With MGGAC, we obtain for NaIrSe$_2$ (R3m, rhombohedral) a hole mass (harmonic mean over directions) of 1.217 m_e.
With rVV10, we obtain for Pt$_3$SSe$_2$Te$_3$ (P3m1, trigonal) a density of states within about 0.2 eV of the Fermi level of 0.353 states/eV per atom, a shear modulus (Hill average) of 27.71 GPa, a Young's modulus (Hill average) of 70.95 GPa, an elastic constant C11 of 143.6 GPa, an elastic constant C12 of 50.90 GPa and an elastic constant C13 of 36.31 GPa.
Calculations on NiCu$_2$Al (F-43m, cubic) with EAM (force field) yield a lowest optical phonon at the zone centre (negative if imaginary) of 168.8 cm⁻¹.
With rev-vdW-DF2, we obtain for 1T-TaSe2 (P-3m1) (-0.8% uniaxial strain along [11-20]) a density of states within about 0.2 eV of the Fermi level of 0.519 states/eV per atom, a mean Fermi velocity of 5.237 10⁵ m/s, an energy relative to the unstrained cell of 0.540 meV/atom and a uniaxial stress, positive in tension of -1.054 GPa.
With AM05, we obtain for zinc-blende CoN (at p = 3 GPa) a density of states within about 0.2 eV of the Fermi level of 0.695 states/eV per atom and a mean Fermi velocity of 5.126 10⁵ m/s.
With DFT-PBEsol, we obtain for ScNi$_4$Pb (Cmmm, orthorhombic) a calculated band gap of 0.0 eV.
With N12, we obtain for GaNbO$_4$ (F-43m, cubic) a static dielectric constant of 4.
With PET-OMat-S (machine-learned potential), we obtain for HfNb$_4$ (C2/m, monoclinic) a bulk modulus of 145 GPa.